DFT (PBEsol) run on tetragonal silver tetrachlorogallate in I-4, no. 82 finished: electron band mass = 0.48 m₀
DFT (r2SCAN) run on Ba2BiI in R-3m finished: electron band mass = 0.40 m₀
DFT (PBEsol) run on TlTaF6 in R-3 (remark: doubtful) finished: electron band mass = 2.99 m₀
DFT (r2SCAN) run on tetragonal aluminum niobate in I-4m2, no. 119 (remark: doubtful) finished: electron band mass = 0.57 m₀
WC run on tetragonal BeAg2GeS4 in I-4, no. 82 finished: electron band mass = 0.19 m₀
rVV10 run on trigonal In2GaAl3Se3S3 in P31m, no. 157 finished: electron band mass = 0.17 m₀
DFT (LDA) run on monoclinic PbTaNbO6 in Cm, no. 8 finished: electron band mass = 1.00 m₀
optB88-vdW run on SrGe2S3 in P-3m1 finished: electron band mass = 0.25 m₀
r2SCAN+D3(BJ) run on trigonal ordered ZnS0.25Te0.75 in P3m1, no. 156 finished: electron band mass = 0.18 m₀
r2SCAN-L run on cubic ordered Cs0.75K0.25Au in Pm-3m, no. 221 finished: electron band mass = 0.39 m₀
DFT (PBEsol) run on rhombohedral AgSiSb in R3m, no. 160 (remark: doubtful: the gap is so narrow that the bands may be inverted) finished: electron band mass = 0.20 m₀
DFT (PBEsol) run on monoclinic Ge5SSe2Te2 in Cm, no. 8 (remark: doubtful: the gap is so narrow that the bands may be inverted) finished: electron band mass = 0.11 m₀
r2SCAN+SOC run on tetragonal KRb3Sr4Bi3As in I4mm, no. 107 finished: electron band mass = 0.19 m₀
SCAN+rVV10 run on tetragonal Ba3Ga2O6 in I4/mmm, no. 139 finished: electron band mass = 0.37 m₀
hybrid DFT (HSE06) run on orthorhombic MgHg4STe4 in Imm2, no. 44 finished: electron band mass = 0.04 m₀
DFT (LDA) run on tetragonal Al2CS in I-42d, no. 122 finished: electron band mass = 0.32 m₀
DFT (PBEsol) run on CaPdAs2O6 in R3 (remark: doubtful: the cell may not be fully relaxed) finished: electron band mass = 1.07 m₀
DFT (r2SCAN) run on Ca2TlIO6 in R3 (remark: doubtful) finished: electron band mass = 1.02 m₀
DFT (PBEsol) run on MgY2ZrN4 in I-42m finished: electron band mass = 0.81 m₀
DFT (r2SCAN) run on In5P2As3 in C2 finished: electron band mass = 0.03 m₀
DFT (PBEsol) run on CdHgZn2S4 in Cm finished: electron band mass = 0.11 m₀
DFT (r2SCAN) run on orthorhombic CsRbLi2Br4 in Amm2, no. 38 finished: electron band mass = 0.39 m₀
BLYP run on cubic Ba2SrSO6 in Fm-3m, no. 225 finished: electron band mass = 0.52 m₀
DFT (r2SCAN) run on CdZn2Se2Te in Cmc21 finished: electron band mass = 0.11 m₀
TASK run on CsK3Au2Sb2 in Pm finished: electron band mass = 0.45 m₀
DFT (r2SCAN) run on hexagonal ScAgO2 in P6_3/mmc, no. 194, (0001) in-plane biaxial strain of +1%, no out-of-plane cell relaxation finished: electron band mass = 0.60 m₀
HSE06+D3(BJ) run on monoclinic calcium chloride iodide in C2/m, no. 12 finished: electron band mass = 0.89 m₀
DFT (PBEsol) run on B4P2AsSb in R3m (remark: doubtful: the gap is so narrow that the bands may be inverted) finished: electron band mass = 0.32 m₀
DFT (PBEsol) run on tetragonal Ba2ScO3F in P4/nmm, no. 129 finished: electron band mass = 0.65 m₀
AM05 run on monoclinic Cd3PFI2 in Pm, no. 6 finished: electron band mass = 0.20 m₀
DFT (r2SCAN) run on triclinic AlIn2GaS2Se4 in P1, no. 1 finished: electron band mass = 0.21 m₀
r2SCAN+D3(BJ)-ATM run on Li2TlRhO4 in P2/m finished: electron band mass = 0.69 m₀